Computed values

PBEsol run on Ti2PtNiCu2Al2 [P-4m2] finished: K0 = 172 GPa
PET-OMat-S (machine-learned potential) run on LaRuFeSi2 [I-4m2] finished: K0 = 113 GPa
HSE06 run on Co2NiAl4 [R-3m, #166] finished: K0 = 162 GPa
SevenNet-l3i5 (machine-learned potential) run on CoCu5 [P2/m, #10] finished: K0 = 181 GPa